Ca7Al4Ge6 (C2/m), (100) surface by r2SCAN meta-GGA => surface energy 0.6 J/m²
BaNd4Os5Si15 (I4), (100) surface by r2SCAN meta-GGA => surface energy 1.5 J/m²
Ta2Ni3Pd3 (P4mm), (112)-oriented surface, nonmagnetic calculation by r2SCAN meta-GGA => surface energy 2.2 J/m²
Na2SeS (P-3m1), (10-11) surface by r2SCAN+rVV10 => surface energy 0.5 J/m²
Ga2AlIrO6 (P21/m), (20-1) surface by r2SCAN meta-GGA => surface energy 1.0 J/m²
Cd2ZnBeTe4 (Pc), (110)-oriented surface by DFT (PBEsol) => surface energy 0.3 J/m²
MgTiV2O8 (C2/m), (11-2)-oriented surface by r2SCAN meta-GGA => surface energy 0.5 J/m²
HfZrO4 (P2_1), (10-1)-oriented surface by r2SCAN meta-GGA (remark: perhaps lowered by a distortion) => surface energy 1.5 J/m²
Bi8Se9 (R-3m), (0001)-oriented surface by r2SCAN+rVV10 => surface energy 0.1 J/m²
Be4TeO7 (P63mc), (21-30) surface by r2SCAN meta-GGA => surface energy 1.8 J/m²
hexagonal MnFeP, (20-21)-oriented surface by r2SCAN meta-GGA => surface energy 1.7 J/m²
CaLaSb2 (R-3m), (11-26) surface by r2SCAN meta-GGA => surface energy 0.5 J/m²
L12 Pd3Sn (Pm-3m), (221)-oriented surface by r2SCAN meta-GGA => surface energy 1.4 J/m²
NiPt2 (Pnma), (013)-oriented surface by r2SCAN meta-GGA => surface energy 1.7 J/m²
LaRuIrSi2 (I-4m2), (103)-oriented surface by DFT (PBEsol) => surface energy 1.8 J/m²
Li3CuHgZnSnSiS8 (P1), (010)-oriented surface by r2SCAN meta-GGA => surface energy 0.2 J/m²
Li2HfNb6O11 (P-3m1), (01-11) surface by r2SCAN meta-GGA (remark: may be polar) => surface energy 1.4 J/m²
alpha-SrMnO3 (P6_3/mmc), (10-12)-oriented surface by r2SCAN meta-GGA => surface energy 1.3 J/m²
AlSiAs4Te3 (P-3), (10-12)-oriented surface by r2SCAN+rVV10 (remark: perhaps lowered by a distortion) => surface energy 0.5 J/m²
apatite-type Ba5V3O12F, (10-12)-oriented surface by r2SCAN meta-GGA => surface energy 0.6 J/m²
LiThCu4 (P6_3mc), (20-21)-oriented surface by r2SCAN meta-GGA => surface energy 1.4 J/m²
TaIr (P4/mmm), (101) surface by r2SCAN meta-GGA => surface energy 2.5 J/m²
Ba2MoO4 (I4/mmm), (001)-oriented surface by r2SCAN+rVV10 => surface energy 0.7 J/m²
Mg16Sb8N23F (P1), (101)-oriented surface by r2SCAN meta-GGA (remark: may be polar) => surface energy 1.5 J/m²